PBEsol+DMFT predicts that Y3AgPd2Si2Ge (Amm2) (+1% uniaxial strain along [100]) has a highest long-lived on-site d-electron moment in the paramagnetic (PM) phase of 0.036 μB, a maximum equal-time d-shell moment of 0.768 μB and a quasi-particle mass in units of the bare band mass of 1.011.

PBEsol+DMFT predicts that K2RuCl6 (P-3m1) has a highest long-lived on-site d-electron moment in the paramagnetic (PM) phase of 1.726 μB and a maximum equal-time d-shell moment of 2.113 μB.

PBEsol+DMFT predicts that VPt3S8 (C2/m) has a highest long-lived on-site d-electron moment in the paramagnetic (PM) phase of 1.333 μB, a maximum equal-time d-shell moment of 2.057 μB and a quasi-particle mass in units of the bare band mass of 2.157.

PBEsol+DMFT predicts that SrFeCr2O8 (P-3m1) has a highest long-lived on-site d-electron moment in the paramagnetic (PM) phase of 4.575 μB and a maximum equal-time d-shell moment of 4.624 μB.

PBEsol+DMFT gives Li3CuCl6 (R3) a highest long-lived on-site d-electron moment in the paramagnetic (PM) phase of 0.700 μB, a maximum equal-time d-shell moment of 0.966 μB and a quasi-particle mass in units of the bare band mass of 1.883.

PBEsol+DMFT predicts that Sn2NbTe4 (C2/m) has a highest long-lived on-site d-electron moment in the paramagnetic (PM) phase of 0.521 μB, a maximum equal-time d-shell moment of 1.860 μB and a quasi-particle mass in units of the bare band mass of 1.312.

PBEsol+DMFT gives PbCaFeN2 (C2/m) a highest long-lived on-site d-electron moment in the paramagnetic (PM) phase of 2.266 μB and a maximum equal-time d-shell moment of 2.688 μB.

PBEsol+DMFT gives Nb3W4Mo (P4/mmm) a highest long-lived on-site d-electron moment in the paramagnetic (PM) phase of 0.066 μB, a maximum equal-time d-shell moment of 1.720 μB and a quasi-particle mass in units of the bare band mass of 1.034.

PBEsol+DMFT predicts that Fe5Co2Ni5 (C2/m) has a highest long-lived on-site d-electron moment in the paramagnetic (PM) phase of 2.235 μB and a maximum equal-time d-shell moment of 2.585 μB.

PBEsol+DMFT predicts that CaMnTeSO8 (P3m1) (on the lattice of CaMgTeSO8) has a highest long-lived on-site d-electron moment in the paramagnetic (PM) phase of 4.800 μB and a maximum equal-time d-shell moment of 4.821 μB.

PBEsol+DMFT gives NbMnSb (P4/nmm) a highest long-lived on-site d-electron moment in the paramagnetic (PM) phase of 0.505 μB, a maximum equal-time d-shell moment of 2.039 μB and a quasi-particle mass in units of the bare band mass of 1.427.

PBEsol+DMFT gives Cu2CoI4 (Fmm2) (+0.75% biaxial strain in the (001) plane) a highest long-lived on-site d-electron moment in the paramagnetic (PM) phase of 2.904 μB and a maximum equal-time d-shell moment of 2.925 μB.